Relaxed structures from a DFT study of Rh on Ga's site in GaAl3P4 (P-43m)

They can include metastable forms and reference structures, such as a clean host or a free molecule. Learned potentials proposed many of the starting structures, and made any amorphous part.

A periodic cell (Al18Ga5P24Rh), relaxed in r2SCAN:
48
Lattice="-5.4726 -5.4726 5.4726 -5.4726 5.4726 5.4726 -5.4726 0 -10.9453" pbc="T T T"
P -6.834 1.363 -6.85
Al -8.201 -2.77 -5.515
Ga -5.466 -0.01 -5.475
Al -8.158 2.775 -5.494
P -9.619 -4.219 -4.25
P -6.866 -1.382 -4.126
P -9.565 1.422 -4.138
Al -10.944 -2.802 -2.811
Al -5.488 -2.738 -2.754
Al -13.586 0.029 -2.803
Al -8.216 0.02 -2.765
Al -10.935 2.823 -2.794
Al -2.748 -0.007 -2.688
P -6.86 -4.103 -1.393
P -9.563 -1.403 -1.427
P -4.151 -1.367 -1.363
P -14.917 -1.263 -1.41
P -12.261 1.405 -1.424
P -6.85 1.369 -1.365
P -9.554 4.124 -1.385
Al -8.209 -2.736 -0.002
Ga -10.911 0.004 -0.047
Ga -5.499 0.002 0.038
Al -8.205 2.75 0
P -9.562 -4.104 1.383
P -12.26 -1.364 1.356
P -6.85 -1.402 1.419
P -1.487 -1.245 1.395
P -9.563 1.369 1.361
P -4.15 1.402 1.414
P -6.859 4.131 1.385
Al -10.928 -2.737 2.749
Al -13.67 -0.014 2.682
Al -5.475 -2.801 2.807
Al -8.197 0.02 2.759
Al -2.826 0.028 2.797
Al -5.478 2.816 2.783
P -9.554 -1.374 4.12
P -4.134 -1.379 4.133
P -6.851 1.423 4.134
P -6.806 -4.214 4.251
Al -8.219 -2.763 5.505
Ga -10.954 -0.005 5.467
Ga -5.471 0.024 5.469
Al -8.253 2.777 5.494
Rh -5.466 5.284 5.46
P -6.809 -1.378 6.805
P -9.584 1.363 6.85

A periodic cell (Al18Ga5P24Rh, atomic moments summing to 1.3 μB), relaxed in r2SCAN:
48
Lattice="-5.4726 -5.4726 5.4726 -5.4726 5.4726 5.4726 -5.4726 0 -10.9453" pbc="T T T"
P -6.87 1.385 -6.833
Al -8.216 -2.776 -5.482
Ga -5.495 -0.002 -5.482
Al -8.218 2.788 -5.468
P -9.57 -4.187 -4.095
P -6.861 -1.383 -4.112
P -9.581 1.395 -4.115
P -4.12 1.371 -4.123
Al -13.637 0.011 -2.778
Al -8.216 0.008 -2.754
Al -2.767 -0.013 -2.774
Al -10.938 2.784 -2.753
Al -10.946 -2.773 -2.746
Al -5.465 2.732 -2.735
P -9.568 -1.38 -1.39
P -4.119 -1.363 -1.384
P -12.294 1.379 -1.395
P -6.847 1.364 -1.374
P -9.57 4.11 -1.361
Al -8.208 -2.738 -0.002
Ga -10.931 0 -0.014
Ga -5.481 -0.003 0.006
Al -8.207 2.733 -0.003
P -12.294 -1.36 1.376
P -6.845 -1.382 1.384
P -1.381 -1.274 1.376
P -9.567 1.365 1.37
P -4.123 1.379 1.388
P -6.843 4.112 1.352
Al -5.469 -2.775 2.741
Al -8.197 0.007 2.748
Al -10.951 2.732 2.729
Al -5.477 2.785 2.745
Al -13.647 -0.012 2.767
Al -2.779 0.012 2.771
P -6.85 -4.19 4.093
P -9.553 -1.384 4.104
P -4.12 -1.397 4.116
P -12.297 1.373 4.117
P -6.833 1.395 4.108
Rh -5.472 -5.469 5.472
Al -8.2 -2.776 5.476
Ga -10.918 -0.001 5.471
Ga -5.471 0.003 5.469
Al -8.196 2.786 5.462
P -6.822 -1.395 6.822
P -9.546 1.384 6.828
P -9.564 -1.275 9.565

A periodic cell (Al18Ga5P24Rh, charge +2), relaxed in r2SCAN:
48
Lattice="-5.4726 -5.4726 5.4726 -5.4726 5.4726 5.4726 -5.4726 0 -10.9453" pbc="T T T"
Al -8.219 0.057 -8.192
P -6.849 1.386 -6.825
Al -8.185 -2.714 -5.527
Ga -5.472 -0.007 -5.458
Al -8.201 2.742 -5.416
P -9.623 -4.145 -4.153
P -6.854 -1.383 -4.105
P -9.568 1.358 -4.103
Al -2.753 -0.047 -2.753
Al -10.991 -2.716 -2.721
Al -8.198 -0.008 -2.733
Al -10.882 2.738 -2.734
Al -5.466 2.723 -2.73
P -6.849 -4.104 -1.387
P -9.56 -1.389 -1.385
P -4.125 -1.366 -1.374
P -12.301 1.385 -1.389
P -6.841 1.365 -1.368
P -9.572 4.113 -1.361
Al -8.207 -2.754 -0.004
Ga -10.922 -0.002 -0.017
Ga -5.488 -0.003 0.008
Al -8.207 2.727 -0.004
P -1.334 -1.322 1.327
P -9.566 -4.104 1.377
P -12.286 -1.364 1.366
P -6.851 -1.389 1.376
P -9.57 1.366 1.363
P -4.116 1.386 1.385
P -6.841 4.115 1.351
Al -5.424 -2.715 2.712
Al -13.659 -0.047 2.744
Al -8.214 -0.01 2.724
Al -10.949 2.724 2.721
Al -5.534 2.741 2.729
P -6.793 -4.146 4.146
P -9.559 -1.385 4.095
P -4.094 -1.36 4.092
P -6.847 1.357 4.098
Ga -10.939 -0.009 5.446
Al -8.215 2.738 5.411
Rh -5.479 -5.463 5.478
Al -8.226 -2.717 5.52
Ga -5.471 0.013 5.47
P -6.85 -1.355 6.85
P -9.57 1.383 6.822
Al -8.197 0.059 8.187
P -9.623 -1.31 9.624

A periodic cell (Al18Ga5P24Rh, charge -2, atomic moments summing to 1.3 μB), relaxed in r2SCAN:
48
Lattice="-5.4726 -5.4726 5.4726 -5.4726 5.4726 5.4726 -5.4726 0 -10.9453" pbc="T T T"
P -6.838 1.368 -6.852
Al -8.243 -2.772 -5.454
Ga -5.471 0.003 -5.491
Al -8.213 2.771 -5.525
P -9.625 -4.162 -4.17
P -6.847 -1.365 -4.116
P -9.579 1.405 -4.118
Al -10.918 -2.779 -2.787
Al -13.655 -0.02 -2.757
Al -8.218 0.021 -2.759
Al -10.985 2.778 -2.759
Al -5.476 -2.721 -2.737
Al -2.706 0.046 -2.701
P -6.843 -4.097 -1.371
P -9.573 -1.368 -1.389
P -4.099 -1.365 -1.375
P -14.989 -1.333 -1.419
P -12.308 1.372 -1.373
P -6.842 1.375 -1.371
P -9.564 4.111 -1.384
Al -8.208 -2.721 -0.003
Ga -10.951 -0.004 -0.013
Ga -5.464 -0.003 0.006
Al -8.208 2.753 -0.002
P -9.574 -4.097 1.366
P -12.316 -1.364 1.37
P -6.84 -1.368 1.381
P -1.423 -1.33 1.411
P -9.575 1.374 1.366
P -4.107 1.372 1.367
P -6.851 4.113 1.377
Al -10.941 -2.721 2.731
Al -13.71 0.045 2.695
Al -2.76 -0.021 2.75
Al -5.496 -2.778 2.779
Al -8.196 0.021 2.751
Al -5.432 2.777 2.753
P -9.566 -1.366 4.108
P -4.119 -1.374 4.116
P -6.837 1.404 4.114
P -6.79 -4.16 4.163
Al -8.171 -2.772 5.447
Ga -10.943 0.002 5.482
Ga -5.471 -0.005 5.469
Al -8.202 2.772 5.521
Rh -5.471 5.332 5.467
P -6.822 -1.373 6.822
P -9.577 1.367 6.846

A periodic cell (Al18Ga5P24Rh, charge -4), relaxed in r2SCAN:
48
Lattice="-5.4726 -5.4726 5.4726 -5.4726 5.4726 5.4726 -5.4726 0 -10.9453" pbc="T T T"
P -6.846 1.364 -6.86
P -9.568 -1.368 -6.847
Al -8.258 2.771 -5.555
Ga -5.471 0.014 -5.503
Al -8.273 -2.782 -5.418
P -9.636 -4.139 -4.138
P -6.834 -1.358 -4.113
P -9.581 1.388 -4.106
P -12.261 4.135 -4.13
Al -10.907 -2.772 -2.785
Al -8.226 0.01 -2.755
Al -11.027 2.754 -2.762
Al -5.473 -2.714 -2.722
Al -2.669 0.067 -2.692
P -6.847 -4.097 -1.36
P -9.59 -1.352 -1.358
P -4.069 -1.37 -1.374
P -6.844 1.379 -1.379
P -9.576 4.094 -1.388
P -12.34 1.35 -1.348
Al -8.208 -2.707 0.003
Ga -10.976 -0.001 0.012
Ga -5.442 0.002 -0.018
Al -8.211 2.757 -0.001
P -4.074 1.351 1.341
P -9.574 -4.098 1.362
P -12.346 -1.369 1.37
P -6.822 -1.347 1.355
P -9.578 1.377 1.377
P -6.841 4.093 1.38
Al -10.948 -2.713 2.719
Al -2.687 -0.071 2.684
Al -13.746 0.069 2.684
Al -5.504 -2.771 2.778
Al -8.191 0.011 2.751
Al -5.39 2.753 2.753
P -6.778 -4.136 4.127
P -9.583 -1.36 4.107
P -6.834 1.389 4.101
P -4.143 4.128 4.113
Al -8.139 -2.779 5.41
Ga -10.947 0.014 5.497
Ga -5.471 -0.025 5.468
Rh -5.47 5.446 5.463
Al -8.155 2.772 5.55
P -6.841 -1.367 6.839
P -9.568 1.366 6.852
Al -8.251 -0.068 8.25

A periodic cell (Al18Ga5P24Rh, charge -3, atomic moments summing to 0.7 μB), relaxed in r2SCAN:
48
Lattice="-5.4726 -5.4726 5.4726 -5.4726 5.4726 5.4726 -5.4726 0 -10.9453" pbc="T T T"
P -6.829 -1.291 -9.587
P -6.868 1.379 -6.853
P -9.583 -1.39 -6.828
Ga -5.492 0.02 -5.504
Al -8.243 2.807 -5.534
Al -8.249 -2.796 -5.431
P -9.579 -4.154 -4.094
P -12.289 -1.39 -4.122
P -6.847 -1.358 -4.114
P -9.582 1.412 -4.115
Al -10.905 -2.787 -2.77
Al -8.223 0.028 -2.76
Al -11.004 2.796 -2.766
Al -5.476 -2.713 -2.727
Al -13.668 -0.055 -2.732
Al -2.711 0.057 -2.737
P -9.575 -1.351 -1.374
P -4.086 -1.356 -1.386
P -12.31 1.366 -1.372
P -6.84 1.384 -1.38
P -9.57 4.113 -1.375
P -6.815 -4.094 -1.339
Al -8.201 -2.708 0.001
Rh -16.395 -0.008 0.006
Ga -10.951 0.009 0.001
Ga -5.454 0.004 -0.006
Al -8.207 2.757 -0.005
P -9.587 -4.092 1.341
P -12.321 -1.351 1.381
P -6.824 -1.358 1.378
P -9.569 1.384 1.379
P -4.096 1.36 1.364
P -6.841 4.107 1.366
Al -10.934 -2.714 2.722
Al -2.733 -0.056 2.724
Al -13.692 0.063 2.734
Al -5.49 -2.798 2.775
Al -8.184 0.022 2.755
Al -5.407 2.786 2.751
P -6.808 -4.183 4.106
P -9.553 -1.369 4.108
P -6.826 1.408 4.107
Al -8.146 -2.805 5.428
Ga -10.912 0.009 5.498
Ga -5.468 -0.012 5.469
Al -8.167 2.799 5.526
P -9.537 1.373 6.845
P -9.583 -1.298 9.559

A periodic cell (Al18Ga5P24Rh, charge -1, atomic moments summing to 0.7 μB), relaxed in r2SCAN:
48
Lattice="-5.4726 -5.4726 5.4726 -5.4726 5.4726 5.4726 -5.4726 0 -10.9453" pbc="T T T"
P -6.868 1.383 -6.837
Al -8.249 -2.811 -5.468
Ga -5.498 0.001 -5.484
Al -8.206 2.817 -5.503
P -9.619 -4.243 -4.156
P -12.267 -1.399 -4.144
P -6.875 -1.387 -4.124
P -9.583 1.434 -4.125
Al -10.925 -2.811 -2.784
Al -13.591 0.004 -2.816
Al -8.223 0.025 -2.769
Al -10.967 2.818 -2.755
Al -5.485 -2.727 -2.742
Al -2.74 0.019 -2.744
P -14.957 -1.25 -1.453
P -6.829 -4.097 -1.36
P -9.569 -1.383 -1.41
P -4.12 -1.352 -1.387
P -12.288 1.383 -1.396
P -6.847 1.371 -1.374
P -9.565 4.119 -1.362
Al -8.209 -2.727 -0.002
Ga -10.929 0 -0.024
Ga -5.483 -0.003 0.017
Al -8.207 2.744 -0.002
P -9.589 -4.098 1.357
P -6.845 -1.384 1.404
P -12.295 -1.349 1.38
P -1.456 -1.245 1.442
P -9.568 1.372 1.371
P -4.129 1.383 1.388
P -6.848 4.122 1.355
Al -10.934 -2.727 2.737
Al -13.675 0.02 2.738
Al -5.449 2.817 2.747
Al -5.489 -2.812 2.779
Al -8.192 0.024 2.763
Al -2.824 0.005 2.808
P -9.541 -1.388 4.116
P -4.144 -1.401 4.138
P -6.833 1.433 4.119
P -6.799 -4.243 4.152
Al -8.165 -2.809 5.462
Ga -10.916 0.002 5.474
Ga -5.47 0.017 5.468
Al -8.208 2.817 5.497
Rh -5.47 5.28 5.467
P -9.547 1.384 6.832

A periodic cell (Al18Ga5P24Rh, charge -1, atomic moments summing to 1.9 μB), relaxed in r2SCAN:
48
Lattice="-5.4726 -5.4726 5.4726 -5.4726 5.4726 5.4726 -5.4726 0 -10.9453" pbc="T T T"
P -6.84 1.37 -6.849
Al -8.22 -2.743 -5.463
Ga -5.47 0 -5.486
Al -8.221 2.746 -5.495
P -9.587 -4.109 -4.116
P -6.837 -1.364 -4.105
P -9.575 1.373 -4.107
P -12.304 4.111 -4.112
Al -10.935 -2.744 -2.753
Al -5.47 -2.731 -2.736
Al -8.21 0.006 -2.743
Al -2.722 0.021 -2.728
Al -10.962 2.743 -2.748
P -6.839 -4.1 -1.367
P -9.573 -1.364 -1.372
P -4.095 -1.37 -1.375
P -12.319 1.367 -1.367
P -6.84 1.372 -1.372
P -9.571 4.102 -1.38
Al -8.207 -2.73 -0.003
Ga -10.951 -0.002 -0.003
Ga -5.462 0.001 -0.004
Rh -0.001 0 -0.002
Al -8.208 2.744 -0.003
P -9.576 -4.101 1.361
P -12.32 -1.369 1.369
P -6.839 -1.363 1.364
P -9.575 1.371 1.366
P -4.095 1.369 1.362
P -6.844 4.104 1.372
Al -10.946 -2.731 2.729
Al -5.48 -2.743 2.746
Al -13.693 0.022 2.721
Al -8.204 0.005 2.736
Al -2.723 -0.016 2.723
Al -5.453 2.744 2.742
P -6.829 -4.109 4.109
P -9.577 -1.365 4.097
P -4.1 -1.37 4.101
P -6.841 1.374 4.101
Al -8.193 -2.743 5.456
Ga -10.943 -0.001 5.478
Ga -5.472 -0.006 5.469
Al -8.195 2.745 5.49
P -6.842 -1.368 6.839
P -9.577 1.37 6.844
Al -8.219 -0.015 8.216
P -9.586 -1.359 9.581

A periodic cell (Al18Ga5P24Rh, charge +1, atomic moments summing to 0.6 μB), relaxed in r2SCAN:
48
Lattice="-5.4726 -5.4726 5.4726 -5.4726 5.4726 5.4726 -5.4726 0 -10.9453" pbc="T T T"
P -6.84 1.373 -6.839
Al -8.189 -2.739 -5.52
Ga -5.466 -0.01 -5.47
Al -8.176 2.755 -5.456
P -9.613 -4.171 -4.194
P -6.856 -1.379 -4.116
P -9.565 1.388 -4.122
Al -10.967 -2.756 -2.762
Al -13.629 0.041 -2.778
Al -10.907 2.777 -2.766
Al -8.208 0.005 -2.75
Al -2.753 -0.031 -2.721
Al -5.46 2.728 -2.728
P -6.854 -4.107 -1.388
P -9.561 -1.394 -1.403
P -4.142 -1.368 -1.369
P -14.998 -1.292 -1.368
P -12.283 1.395 -1.406
P -6.845 1.365 -1.368
P -9.561 4.116 -1.375
Al -8.208 -2.747 -0.004
Ga -10.917 0.004 -0.032
Ga -5.494 0.002 0.023
Al -8.206 2.735 -0.003
P -9.563 -4.107 1.38
P -12.272 -1.365 1.361
P -6.851 -1.396 1.395
P -1.417 -1.289 1.366
P -9.567 1.366 1.363
P -4.134 1.395 1.401
P -6.852 4.12 1.368
Al -13.662 -0.032 2.713
Al -8.205 0.004 2.742
Al -10.956 2.727 2.719
Al -5.449 -2.756 2.756
Al -2.786 0.041 2.773
Al -5.508 2.777 2.759
P -9.56 -1.378 4.107
P -4.113 -1.37 4.113
P -6.85 1.389 4.117
P -6.81 -4.167 4.191
Al -8.227 -2.735 5.513
Ga -10.947 -0.008 5.46
Ga -5.471 0.016 5.469
Al -8.236 2.757 5.451
Rh -5.473 5.401 5.468
P -6.83 -1.367 6.828
P -9.575 1.373 6.836

A periodic cell (Al36Ga11P48Rh, atomic moments summing to 1.3 μB), relaxed in r2SCAN:
96
Lattice="5.4726 10.9453 5.4726 5.4726 5.4726 -10.9453 -5.4726 10.9453 -5.4726" pbc="T T T"
P 1.359 17.684 -15.048
Al 0.004 13.723 -13.691
P 1.378 15.049 -12.298
Ga 0.007 10.956 -10.958
Al 2.743 13.675 -10.938
Ga 0.003 16.419 -10.939
Al 2.74 19.158 -10.946
P 4.109 9.554 -9.584
P 1.38 12.308 -9.572
P -1.365 15.043 -9.575
P 4.104 15.051 -9.576
P 1.374 17.793 -9.574
P 4.104 20.534 -9.581
Al 2.709 5.498 -8.188
Al -0.006 8.216 -8.21
Al 5.473 8.167 -8.224
Al 2.743 10.924 -8.212
Al -2.715 10.965 -8.237
Al 0.011 13.681 -8.207
Al 5.47 13.679 -8.212
Al 2.738 16.419 -8.209
Al 5.474 19.162 -8.214
Al 2.739 21.899 -8.213
P 6.843 9.566 -6.857
P 4.103 23.279 -6.857
P 4.099 6.845 -6.829
P 1.37 9.571 -6.838
P -1.36 12.316 -6.847
P 4.1 12.312 -6.849
P 1.372 15.054 -6.838
P 6.83 15.056 -6.85
P 9.576 17.708 -6.836
P 4.099 17.798 -6.849
P 1.366 20.529 -6.848
P 6.852 20.517 -6.845
Al 2.736 2.742 -5.478
Ga -0.009 5.48 -5.465
Al -2.741 8.247 -5.473
Al 2.738 8.21 -5.461
Ga 0.006 10.946 -5.471
Ga 5.48 10.949 -5.48
Al -2.757 13.634 -5.47
Al 2.737 13.68 -5.473
Al 8.227 13.734 -5.475
Ga -0.008 16.418 -5.467
Ga 5.465 16.425 -5.476
Al 8.219 19.122 -5.481
Al 2.731 19.16 -5.477
P 1.375 6.835 -4.093
P -1.352 9.576 -4.097
P 4.109 9.584 -4.102
P 1.371 12.32 -4.101
P 6.86 12.337 -4.112
P -1.387 15.035 -4.104
P 4.099 15.055 -4.107
P 9.583 15.142 -4.089
P 1.363 17.804 -4.092
P 6.83 17.796 -4.104
P 4.111 20.526 -4.121
Al 2.734 5.45 -2.729
Al 0.008 8.202 -2.731
Al 5.473 8.208 -2.736
Al -2.711 10.928 -2.712
Al 2.737 10.947 -2.736
Al 0.001 13.686 -2.733
Al 5.47 13.688 -2.742
Al 2.734 16.426 -2.735
Al 0.001 19.2 -2.726
P 1.362 4.079 -1.364
P -1.37 6.839 -1.371
P 4.097 6.839 -1.373
P 1.37 9.578 -1.37
P -1.363 12.322 -1.364
P 4.098 12.325 -1.376
P 1.367 15.061 -1.368
P 6.829 15.052 -1.364
P -1.367 17.816 -1.37
P 4.092 17.802 -1.369
P 1.386 20.599 -1.371
Ga 0 5.462 0
Al 2.734 8.206 -0.004
Ga 0 10.947 0
Ga 5.469 10.952 -0.008
Al 2.733 13.688 0.001
Ga 0.001 16.438 0
Rh 0.003 21.878 -0.006
P 1.369 6.84 1.369
P 4.097 9.582 1.355
P 1.361 12.322 1.36
P 6.842 12.321 1.357
P 4.104 15.042 1.38
P 1.37 17.812 1.367
Al 2.741 5.479 2.74
Al 2.717 10.941 2.715
Al 5.465 13.645 2.748
Al 2.733 16.422 2.731

A periodic cell (Al36Ga11P48Rh, charge +2), relaxed in r2SCAN:
96
Lattice="5.4726 10.9453 5.4726 5.4726 5.4726 -10.9453 -5.4726 10.9453 -5.4726" pbc="T T T"
Rh 0.012 16.391 -16.403
Al 0.044 13.684 -13.674
P 1.366 15.062 -12.301
Al -2.721 13.701 -10.951
Al 2.74 8.225 -10.888
Ga 0.007 10.962 -10.938
Al 2.746 13.692 -10.935
Ga 0.001 16.427 -10.926
Al 2.736 19.15 -10.942
Ga 5.47 21.876 -10.946
P 4.109 9.606 -9.574
P 1.372 12.329 -9.573
P -1.371 15.058 -9.57
P 4.1 15.067 -9.572
P 1.372 17.794 -9.572
P 4.104 20.522 -9.575
Al 2.72 5.531 -8.194
Al -0.007 8.228 -8.194
Al 5.425 8.225 -8.203
Al -2.722 11.005 -8.226
Al 2.733 10.966 -8.199
Al 0.009 13.701 -8.208
Al 5.464 13.692 -8.219
Al 2.731 16.426 -8.201
Al 0.006 19.159 -8.208
Al 5.472 19.153 -8.207
Al 2.737 21.888 -8.214
P 6.846 9.563 -6.855
P 4.101 23.273 -6.859
P 4.105 6.849 -6.829
P 1.373 9.586 -6.844
P -1.356 12.323 -6.84
P 4.108 12.332 -6.843
P 1.373 15.057 -6.83
P 6.824 15.067 -6.839
P 4.097 17.802 -6.842
P 1.369 20.529 -6.842
P 6.86 20.503 -6.836
Ga 0.007 5.49 -5.465
Al 2.737 8.229 -5.464
Ga 5.467 10.95 -5.485
Ga 0.019 10.955 -5.47
Al -2.73 13.699 -5.519
Al 2.737 13.687 -5.465
Al 8.194 13.682 -5.523
Ga -0.013 16.423 -5.477
Ga 5.451 16.432 -5.47
Al 2.723 19.158 -5.475
Al -2.731 8.213 -5.427
P -4.16 12.277 -4.162
P 1.372 6.857 -4.101
P -1.357 9.589 -4.107
P 4.115 9.584 -4.101
P 1.373 12.322 -4.1
P 6.86 12.329 -4.112
P -1.383 15.036 -4.099
P 4.103 15.058 -4.103
P 9.603 15.099 -4.139
P 1.36 17.801 -4.083
P 6.826 17.8 -4.103
P 4.085 20.525 -4.098
Al 0.057 2.754 -2.734
Al -2.724 5.475 -2.723
Al 2.745 5.494 -2.739
Al 0.009 8.219 -2.726
Al -2.728 10.914 -2.728
Al 2.743 10.953 -2.741
Al 0.002 13.677 -2.736
Al 5.467 13.685 -2.748
Al 2.73 16.416 -2.733
Al -0.053 19.156 -2.75
P 1.371 4.133 -1.363
P -1.371 6.858 -1.37
P 4.102 6.859 -1.364
P 1.372 9.594 -1.373
P -1.381 12.322 -1.381
P 4.102 12.328 -1.374
P 1.369 15.049 -1.368
P 6.846 15.051 -1.386
P -1.371 17.778 -1.37
P 4.084 17.802 -1.369
P 1.33 20.575 -1.34
Ga 0.003 5.504 0.003
Al 2.725 8.219 -0.009
Ga 0.001 10.946 0.002
Ga 5.474 10.958 -0.021
Al 2.737 13.679 0
P 1.374 6.857 1.375
P 4.105 9.594 1.351
P 1.386 12.32 1.388
P 6.841 12.327 1.354
P 4.108 15.03 1.387
P 1.367 17.775 1.369
Al 2.724 5.468 2.725
Al 2.735 10.911 2.736
P 4.181 12.255 4.181

A periodic cell (Al36Ga11P48Rh, charge -2, atomic moments summing to 1.3 μB), relaxed in r2SCAN:
96
Lattice="5.4726 10.9453 5.4726 5.4726 5.4726 -10.9453 -5.4726 10.9453 -5.4726" pbc="T T T"
P 1.363 15.055 -12.333
P 4.103 23.294 -12.312
Al 2.727 13.69 -10.964
Ga -0.005 16.419 -10.962
Al 2.734 19.163 -10.958
P 4.102 9.562 -9.581
P 1.376 12.313 -9.587
P -1.367 15.047 -9.579
P 4.104 15.045 -9.584
P 1.37 17.791 -9.58
P 6.849 17.783 -9.567
P 4.107 20.524 -9.582
Al 5.502 8.157 -8.253
Al 2.74 10.929 -8.223
Al 0 13.671 -8.213
Al 5.482 13.688 -8.202
Al 2.741 16.417 -8.216
Al 8.252 16.454 -8.16
Al 5.485 19.161 -8.21
Al 2.74 21.893 -8.207
Al 8.192 21.897 -8.224
Al 5.42 24.672 -8.244
P 6.83 9.577 -6.853
P -1.372 12.319 -6.852
P 1.37 15.049 -6.852
P 4.104 17.79 -6.851
P 4.092 6.845 -6.85
P 1.367 9.574 -6.843
P 4.097 12.312 -6.849
P 6.849 15.049 -6.84
P 9.632 17.72 -6.765
P 1.367 20.52 -6.843
P 6.858 20.52 -6.846
P 4.104 23.262 -6.842
Al 2.733 8.196 -5.475
Ga -0.013 10.946 -5.477
Ga 5.476 10.944 -5.47
Al 2.737 13.682 -5.475
Ga 0.003 16.416 -5.468
Ga 5.485 16.419 -5.471
Al 8.243 19.106 -5.507
Al 2.747 19.157 -5.47
Ga 5.487 21.886 -5.502
Al -2.776 13.628 -5.441
Al 8.228 13.721 -5.424
P -4.169 12.251 -4.169
P 1.362 6.838 -4.096
P -1.38 9.581 -4.108
P 4.093 9.576 -4.105
P 1.368 12.319 -4.102
P 6.834 12.312 -4.097
P -1.38 15.049 -4.114
P 4.102 15.047 -4.104
P 9.52 15.102 -4.066
P 1.376 17.783 -4.111
P 6.843 17.79 -4.099
P 4.143 20.522 -4.136
Al -2.778 10.985 -2.783
Al 2.76 21.862 -2.759
Al 2.725 5.456 -2.731
Al -0.012 8.217 -2.744
Al 5.469 8.209 -2.737
Al 2.73 10.944 -2.73
Al -0.012 13.69 -2.737
Al 5.475 13.683 -2.724
Al -2.722 16.427 -2.722
Al 2.738 16.419 -2.731
Al 8.181 16.392 -2.719
Al 5.47 19.144 -2.745
Al 0.049 19.19 -2.713
P 1.367 4.087 -1.369
P -1.375 6.842 -1.377
P 4.098 6.84 -1.373
P 1.365 9.573 -1.364
P -1.378 12.316 -1.378
P 4.094 12.316 -1.366
P 1.364 15.05 -1.363
P 4.111 17.777 -1.365
P 1.437 20.546 -1.426
P 6.814 15.044 -1.329
Ga -0.002 5.458 -0.002
Al 2.746 8.216 0.014
Ga 5.473 10.947 0.016
Ga 0 10.961 0.001
Al 2.735 13.687 0.016
Al 8.199 13.67 0.004
Ga 0 16.447 0.001
Ga 5.45 16.402 0.021
Al 2.719 19.186 -0.047
Rh 0.014 21.744 -0.01
P 1.371 6.841 1.371
P 4.106 9.578 1.383
P 6.846 12.313 1.379
P 4.099 15.04 1.394
P 1.366 17.821 1.365
Al 5.436 13.623 2.786

A periodic cell (Al36Ga11P48Rh, charge -1, atomic moments summing to 1.9 μB), relaxed in r2SCAN:
96
Lattice="5.4726 10.9453 5.4726 5.4726 5.4726 -10.9453 -5.4726 10.9453 -5.4726" pbc="T T T"
P 1.367 15.052 -12.323
Al 2.73 13.686 -10.952
Ga -0.002 16.418 -10.953
Al 2.737 19.155 -10.95
P 4.104 9.573 -9.578
P 1.371 12.315 -9.577
P -1.37 15.049 -9.577
P 4.106 15.046 -9.58
P 1.37 17.788 -9.576
P 4.106 20.521 -9.577
Al 5.488 8.191 -8.227
Al 2.739 10.938 -8.215
Al -0.005 13.675 -8.208
Al 5.481 13.687 -8.203
Al 2.739 16.414 -8.212
Al 5.479 19.154 -8.208
Al 2.739 21.89 -8.207
Al 5.453 24.642 -8.225
P 4.099 6.843 -6.851
P 1.368 9.576 -6.843
P 6.838 9.578 -6.843
P -1.378 12.316 -6.846
P 4.1 12.316 -6.846
P 1.368 15.049 -6.845
P 6.85 15.05 -6.84
P 4.101 17.788 -6.846
P 1.369 20.522 -6.842
P 6.845 20.521 -6.839
P 4.101 23.26 -6.84
Al 2.737 8.203 -5.478
Rh -5.47 10.939 -5.47
Ga -0.008 10.945 -5.475
Ga 5.475 10.946 -5.472
Al -2.754 13.664 -5.457
Al 2.736 13.682 -5.473
Al 8.225 13.696 -5.452
Ga 0.001 16.419 -5.47
Ga 5.481 16.418 -5.473
Al 8.227 19.136 -5.489
Al 2.741 19.155 -5.469
Ga 5.471 21.889 -5.476
P 1.368 6.843 -4.103
P -1.377 9.579 -4.107
P 4.101 9.576 -4.106
P -4.119 12.303 -4.119
P 1.37 12.315 -4.103
P 6.839 12.313 -4.1
P 4.104 15.049 -4.105
P -1.37 15.05 -4.108
P 9.586 15.061 -4.114
P 1.373 17.786 -4.106
P 6.848 17.787 -4.103
P 4.109 20.523 -4.105
Al -2.755 10.965 -2.755
Al 8.222 16.398 -2.752
Al 2.73 5.466 -2.734
Al -0.007 8.213 -2.743
Al 5.473 8.209 -2.736
Al 2.733 10.941 -2.734
Al -0.004 13.682 -2.736
Al 5.476 13.683 -2.732
Al -2.731 16.418 -2.731
Al 2.738 16.418 -2.734
Al 5.475 19.148 -2.742
Al 0.02 19.168 -2.721
Al 2.72 21.871 -2.723
P 1.368 4.1 -1.369
P -1.374 6.845 -1.374
P 4.099 6.844 -1.373
P 1.366 9.573 -1.367
P -1.372 12.315 -1.372
P 4.1 12.315 -1.372
P 1.368 15.048 -1.367
P 6.841 15.05 -1.364
P -1.371 17.797 -1.372
P 4.106 17.788 -1.371
P 1.358 20.534 -1.359
Ga -0.001 5.47 -0.001
Al 2.742 8.214 0.008
Ga 5.472 10.945 0.008
Ga 0.001 10.954 0.001
Al 2.737 13.682 0.006
Al 8.204 13.675 0.002
Ga 0 16.428 0
Ga 5.469 16.416 -0.002
Al 2.72 19.169 -0.02
P 1.372 6.843 1.371
P 4.105 9.578 1.376
P 1.373 12.313 1.372
P 6.842 12.314 1.375
P 4.107 15.049 1.371
P 1.37 17.795 1.37
Al 2.731 16.415 2.731
Al 2.758 10.964 2.758
Al 5.457 13.663 2.754
P 4.123 12.298 4.122
